Computed values

According to LAK on r2SCAN geometries, an O atom (bonded to 2 Ga and 1 Zn; 3.51 Å from the defect) at interstitial H (charge +1; as a hydroxyl; nearest metals Zn at 2.3 Å, Ga at 2.4 Å, Ga at 2.9 Å, Zn at 3.0 Å and Ga at 3.1 Å) in amorphous Ga-Zn oxide (Ga:Zn = 2:1) (remark: such values missed their lab check; a learned potential made the glass; includes a lasting rearrangement of the glass) has a ¹⁷O quadrupole coupling constant (C_Q) of 4.93 MHz.

According to r2SCAN+rVV10, a single Mn adatom at a close-packed step of Pt(100) (remark: this method missed its lab check on barriers) has a terrace migration energy for hopping, upper terrace of 0.887 eV, an edge-diffusion activation barrier at the lower step edge (hop mechanism) of 0.572 eV, a downhill hopping barrier across the step, from the upper edge of 0.984 eV, an additional step-edge barrier for hopping down, taken as descent saddle energy minus terrace saddle energy of 0.264 eV, an exchange barrier for interlayer transport down the step, measured from the upper-edge site of 0.893 eV and a ΔEES for the exchange mechanism, ETS(descent) − ETS(terrace) of 0.173 eV.

At the DD-PBE0 on HSE06 geometries level, vanadium at the Si position in zinc-blende SiGe (an ordered alloy, charge -1, spin 1, about Td symmetry, nucleus: Ge with 4 Si at 2.39 to 2.40 Å, 6.06 Å from the atom with the most spin, mean of 12 alike) (remark: the isotropic part lacks core polarization) shows an isotropic hyperfine coupling A_iso of the ⁷³Ge nucleus of 0.83 MHz and a uniaxial part (A∥ − A_iso)/2 of the Ge-73 hyperfine tensor of 0.10 MHz.

According to HSE06 at r2SCAN's lattice, a complex of P at the Si position and Cl at the C position in 4H-SiC (polytype 4H, total charge Q = +2, local symmetry Cs) has a mean separation of the defect's phosphorus atom from 3 neighbouring carbon atoms of 1.805 angstrom.

At the rev-vdW-DF2 level, MeCp-precovered Ir(211) (1.6 ligands/nm²) with adsorbed CHOH (1.82 nm² of surface per periodic cell) shows a shortest adsorbate-to-substrate C–Ir bond distance of 2.08 angstrom, a C-H bond length of the adsorbed species of 1.10 angstrom, a C-O bond length of the adsorbed species of 1.37 angstrom and an O-H bond length of the adsorbed species of 0.99 angstrom.

According to PBEsol, the band of the torsion of OH bonded to Si (one mode per cell) at the reacting site after the step O-H* + SiMe3(OMe) → O-SiMe2(OMe)* + CH4 on α-cristobalite SiO2(101) slab bearing 4.9 single silanols (≡Si-OH) per square nanometer of surface (cell covering 1.6 square nanometres) (remark: not checked against measurements; the product may have lower forms; less sure, as it couples to atoms that were held; rough, from few k-points) has an in-plane infrared intensity Ix + Iy per cell of 100 km/mol.

At the RPBE level, GB diffusion of Co in bcc Nb (along the Σ5(310)[001] STGB) (remark: the same calculation in r2SCAN missed its lab check; metastable, as the host can rebuild around the defect) shows a segregation energy relative to the most stable site in bulk Nb (negative = favourable) of -0.23 eV.

At the LAK on r2SCAN geometries level, a Ga atom (with a share of the trapped electrons; neighbours O at 1.84, 1.89 and 1.94 Å; nearest metal Ga at 2.47 Å; 4.33 Å from the defect) at interstitial H (charge -1; as a hydroxyl; nearest metals Zn at 2.4 Å, Zn at 2.5 Å, Ga at 2.6 Å, Zn at 2.7 Å and Ga at 2.9 Å) in amorphous Ga-Zn oxide (Ga:Zn = 1:1) (remark: such values missed their lab check; a learned potential made the glass; metals trap two of the electrons) shows a ⁷¹Ga NMR quadrupolar coupling parameter C_Q of 25.4 MHz and a ηQ of 0.64.

According to transition-state theory with Eckart tunneling on ωB97M-V//ωB97X-D3(BJ), the gas-phase protolysis TaH3Cp2 + HCOOH → TaH3(HCOO)Cp + CpH (remark: this method missed its lab check on rates; part of the path wasn't followed, so the barrier may be higher) has a decadic logarithm of the reaction rate constant in cm³ per molecule per second at 100 °C in the high-pressure limit of -35.4, a decadic logarithm of the reaction rate constant in cm³ per molecule per second at 200 °C in the high-pressure limit of -30.9, a decadic logarithm of the reaction rate constant in cm³ per molecule per second at 300 °C in the high-pressure limit of -27.9 and a decadic logarithm of the reaction rate constant in cm³ per molecule per second at 400 °C in the high-pressure limit of -25.8.

According to harmonic transition-state theory on r2SCAN+rVV10//rev-vdW-DF2, the reaction Ni(dmap)* + H* → Ni* + Hdmap* on Al-terminated Ni2Al3(10-11) (Hdmap: 1-dimethylamino-2-propanol, dmap: 1-dimethylamino-2-propoxide) (remark: the same calculation in rev-vdW-DF2 missed its lab check on barriers; the saddle is only one stage's, and another may be higher; DFT didn't follow the whole path) has a log10 of the forward rate constant in s⁻¹ at 200 °C, per site at unit coverages of -10.7, a log10 of the forward rate constant in s⁻¹ at 300 °C, per site at unit coverages of -6.5, a log10 of the forward rate constant in s⁻¹ at 400 °C, per site at unit coverages of -3.5 and a log10 kb (s⁻¹ per site, unit coverages) at 300 °C of 13.1.

According to rev-vdW-DF2, solid In(C8H18PS2)3 (C8H18PS2 has SMILES CC(C)CP(=S)([S-])CC(C)C) (crystal of discrete molecules packed in R-3, 2 f.u. in the primitive cell) (remark: this method missed its lab check on differences between like compounds; this functional's sublimation energies depend on the pseudopotentials) has an electronic energy change on sublimation (no vibrational terms) of 209.6 kJ/mol, a latent heat of sublimation at 298 K of 206.8 kJ/mol, an energy required to separate the crystal into isolated molecules frozen at their crystal geometry of 232.9 kJ/mol and an intramolecular energy change on going from the crystal conformation to the relaxed gas-phase conformation of -23.3 kJ/mol.

According to LAK on r2SCAN geometries, an O atom (bonded to 1 Ga and 2 Zn; 2.98 Å from the defect) (the higher in coupling of 2 such) at an O vacancy with one H 4.0 Å away (charge -1; as H on metal; the missing O was bonded to 1 Ga and 2 Zn; the metals nearest to the vacant site are Zn at 1.4 Å, Zn at 1.7 Å, Ga at 2.1 Å, Ga at 3.1 Å and Zn at 3.2 Å) in amorphous Ga-Zn oxide (Ga:Zn = 1:2) (remark: such values missed their lab check; a learned potential made the glass; metals trap two of the electrons, and in HSE06 such forms are almost never as stable as charge +1) has a ¹⁷O quadrupole coupling constant (C_Q) of 3.89 MHz.

According to DD-PBE0 on HSE06 geometries, a complex of Mg at the Zn position and Cu at the Zn position in ZnO (charge 0, spin 1/2, about C1 symmetry, nucleus: Cu with 4 O at 1.89 to 2.04 Å, part of the defect and with the most spin) has an integrated spin magnetization in the atom's Voronoi volume of 0.797 electrons.

According to r2SCAN+rVV10, the band of the Al-C stretch of CH3 bonded to Al (mixed with the rock of CH3 bonded to Al; one mode per cell) at the reacting site after the step AlMe3 → AlMe2* + Me* on adsorbate-free Rh(111) (cell covering 1.0 square nanometres) (remark: not checked against measurements; the product may have lower forms) has an infrared intensity per cell for polarization perpendicular to the surface of 31 km/mol.

According to HSE06 on r2SCAN geometries, MgZnO2(Pmc21):F_O 6.25%, 2.6×10²¹ cm⁻³ (ordered alloy, periodic array of neutral dopants, site beside 2 Mg and 2 Zn, at the undoped r2SCAN lattice, site symmetry m, no spin-orbit coupling) (remark: not checked against measurements; another form is close in energy, and other methods may prefer it) has a n/ND of 1.

At the B3LYP-D4/C-PCM level, the intermediate in the aqueous cleavage of the Ge-Si bond of GeH2(SiH3)-SiH3 (a cluster model of SiGe) by F⁻ (1 further explicit water, etchant at 1 mol/L, direct path with no adduct; at this point: with the bond broken and a new group on the center) shows an interatomic distance r(Ge-Si) for the bond to the departing group of 4.533 angstrom.

At the r²SCAN level, a Zn atom (bonded to 4 O; 3.48 Å from the defect) at an O vacancy (charge 0; the missing O was bonded to 2 Ga and 1 Zn; nearest metals Ga at 1.3 Å, Zn at 1.8 Å, Ga at 2.4 Å, Ga at 2.9 Å and Zn at 3.5 Å) in amorphous ternary oxide containing gallium and zinc in a mole ratio of 5 to 1 (remark: not checked against measurements; a learned potential made the glass; with the core hole its sign may differ) shows an initial-state Zn 1s core-level shift (CLS) from the mean Zn binding energy in the defect-free film of -0.44 eV and a change in the atom's initial-state Zn 1s binding energy on introducing the defect of -0.88 eV.

According to rev-vdW-DF2//r2SCAN+rVV10, the removal of one surface atom as SiBr4(g) on initially clean β-Si3N4(10-10) with 3.0 N/nm² replaced by Br (3 Br per N) (simulation cell with a 1.32 nm² cross-section parallel to the surface) (remark: not checked against measurements; a rebuilt layer, which a real surface needn't reach; an upper bound; this coverage is unstable against its neighbours, or a lower structure was missed) has a lowest removal energy found among the sites, with any ligands supplied by the surface of 5.52 eV.

At the harmonic transition-state theory on r2SCAN+rVV10//rev-vdW-DF2 level, the decomposition of SiH2Cl2* to SiHCl2* + H* over silicon-terminated TaSi2(10-12) with preadsorbed bromine (7.9 atoms/nm²) (1.53 nm² of surface per periodic cell) (remark: the same calculation in rev-vdW-DF2 missed its lab check on clean surfaces' barriers; the surface itself rearranges; an adsorbed state may be short-lived; it may split as it lands; the layer has a lower arrangement that the search missed; the layer rearranges into a higher form than its reference, and a lower one may exist; may include a further rebuilding of the surface; the barrier may be far too high, as the top wasn't joined to the reactant; no saddle, as the path falls straight to the products) shows a log10 of the forward rate constant in s⁻¹ at 200 °C of -6.1, a log10 of the forward rate constant in s⁻¹ at 300 °C of -3.3 and a log10 of the forward rate constant in s⁻¹ at 400 °C of -1.2.

According to r2SCAN-D4//ωB97X-D3(BJ), the gas-phase oxidative addition MoCp2 + GeH4 → MoH(GeH3)Cp2 (remark: the same calculation in ωB97M-V missed its lab check on activation energies; spin-contaminated) has a singlet TS enthalpy relative to isolated reactants (T = 298 K) of 27.5 kJ/mol.

At the r2SCAN on r2SCAN+rVV10 geometries level, a surface W atom (bonded to 10 W, and to C and In of the adsorbate; level with the adsorbate-free surface's top heavy atom) beside the adsorbed product of the step InMe3 → InMe2* + Me* on bare W(110) (coverage 0.88 per nm²) (remark: the product may have lower forms) shows a ground-state Bader charge of W of 0.21 e and a net Bader charge of the core-ionized tungsten atom, core-hole charge included of -0.38 e.

At the LDA level, the Ruddlesden-Popper form of Ba4Ti3O10 ((001) film, 0% biaxial, Fmm2, axes from the ideal Ruddlesden-Popper cell, labelled a ≤ b) (remark: the same calculation in r2SCAN+rVV10 missed its lab check; the cell is polar, so this may be a frozen ferroelectric's response; r2SCAN+rVV10 missed a lab check of how strain shifts anatase's soft mode) shows a soft-mode frequency (E ∥ a) of 117 1/cm, a soft TO mode frequency for E ∥ b of 117 1/cm, a soft-mode wavenumber along c of 122 1/cm, a Δε_soft/ε_ion along a of 0.60, a proportion of the ionic dielectric response along b arising from the soft phonon of 0.60 and a relative contribution of the soft mode to the lattice dielectric constant along c of 0.14.

At the HSE06 level, a Ga-site vacancy close to the Al2SiO5/GaN(0001) interface (0.8 Å into the GaN from interface 1, the Ga face, (0001), of GaN against Al2SiO5, at a site bonded to 3 N + 1 O, Fermi level at the VBM of GaN, against α-Ga) (remark: one site in one model; a broken-symmetry spin state; a hybrid's energy for a metal is a doubtful reference; not checked against measurements) shows a defect formation energy in charge state 0 of 7.50 eV.

At the RPBE//rev-vdW-DF2 level, the reaction SiH3CH3* → CH3* + SiH3* on Co/Si-terminated CoSi(100) precovered with 3.2 Me-amd per nm² (1.56 nm² cell, Me-amd: N,N'-dimethylacetamidinate) (remark: it may split as it lands; the layer has a lower arrangement that the search missed; the reactant is unbound in this method, so this means little) shows a forward barrier Ea,fwd, referenced to the adsorbed reactant of 1.64 eV.

According to optB88-vdW on rev-vdW-DF2 geometries, an ordered monolayer of the thiol C11H24S (R-SH → RS* + ½ H2, R = undecyl) on bare Ni(111) (4.81 molecules per nm², 1 per cell) (remark: not checked against measurements; noisy by about 0.05 eV) has a φ (uncoated substrate) of 5.39 eV.

At the ωB97X-D3(BJ) level, the gas-phase ligand exchange Cu(iPr-amd) + Al(N(CH3)2)3 → Cu(N(CH3)2) + Al(N(CH3)2)2(iPr-amd) (iPr-amd: N,N'-diisopropylacetamidinate) shows a Cu–N bond distance (reacting bond, first reactant) of 2.02 angstrom, a MBO(Cu–N) for the reacting bond in the first reactant of 0.97, a Hirshfeld partial charge on the Cu atom of the first reactant of 0.36 e, a r(Al-N) for the reacting bond of reactant 2 of 1.78 angstrom, a second-reactant Mayer bond order for the Al–N bond that undergoes reaction of 1.11 and a Hirshfeld charge at the Al center of the second reactant of 0.58 e.

According to HSE06 ΔSCF on r2SCAN geometries, an O atom (of a hydroxyl; neighbours Zn at 2.07 Å (which has 4 O), In at 2.18 Å (6 O), In at 2.38 Å (5 O); H at 0.972 Å; 0.97 Å from the defect) at interstitial H (charge -1; as a hydroxyl; nearest metals Zn at 2.5 Å, In at 2.5 Å, Zn at 2.5 Å, Zn at 2.6 Å and In at 2.7 Å) in a-InGaZnO (In:Ga:Zn = 2:1:3) (remark: a learned potential made the glass; it may ionize in a larger cell; metals trap two of the electrons, and in HSE06 such forms are almost never as stable as charge +1; without the cell's charged background, about 0.2 eV higher per unit of positive charge) has a XPS chemical shift ΔEb of the O 1s level relative to its mean in the defect-free film of 1.35 eV.

According to ωB97M-V//ωB97X-D3(BJ), the gas-phase addition step Nb((CH3)3CN)(N(CH3)2)3 + BCl3 → Nb(BCl2NC(CH3)3)(N(CH3)2)3Cl (remark: not checked against measurements; a species has a lower, rearranged form) has an enthalpy change from reactants to products at 298 K of -153.2 kJ/mol, a Gibbs free energy of reaction at 100 °C and 1 bar of -77.1 kJ/mol, a Gibbs free energy of reaction at 200 °C and 1 bar of -57.2 kJ/mol, a Gibbs free energy of reaction at 300 °C and 1 bar of -37.5 kJ/mol and a Gibbs free energy of reaction at 400 °C and 1 bar of -18.1 kJ/mol.

According to transition-state theory on PBEsol, an isolated W adatom on one Ru layer pseudomorphic with Mo(110) (remark: not checked against measurements; probably depends on the cell's size; the added element's arrangement is assumed; the prefactor is assumed, and may be tenfold off) has a site-exchange rate per path with a top-layer atom, 25 °C of 22000 s⁻¹, a site-exchange rate per path with a top-layer atom, 100 °C of 1.4e+06 s⁻¹, a site-exchange rate per path with a top-layer atom, 250 °C of 1.7e+08 s⁻¹ and a site-exchange rate per path with a top-layer atom, 400 °C of 2.5e+09 s⁻¹.

At the PBE0-D3(BJ)//ωB97X-D3(BJ) level, the gas-phase insertion VOCl3 + SiF2 → VO(SiClF2)Cl2 (remark: the same calculation in ωB97M-V missed its lab check on transition metals' reaction enthalpies; a species has a lower, rearranged form) shows an enthalpy change from reactants to products at 298 K of -126.3 kJ/mol.

At the r²SCAN level, a complex of interstitial Na and C at a substitutional site in Si (overall spin moment 0 μB when the defect charge is +1, 1 μB when it is 0) (remark: one charge is never the lowest (negative U); the pair isn't bound at some charges) shows a mass-weighted displacement ΔQ between charge states +1 and 0 of 9.72 amu^½ Å and a largest shift in atomic position between the relaxed +1 and 0 charge states of 1.38 angstrom.

At the HSE06 level, a missing oxygen atom near the interface of o-HfO2(100) on a-SiO2 (0.6 Å deep in the a-SiO2 layer measured from interface 1, bonded to 1 Hf and 1 Si) (remark: one site in one model; this method missed its lab check) shows an isotropic part of the 177Hf hyperfine tensor at the atom with the largest spin, charge state -1 of 316.5 MHz.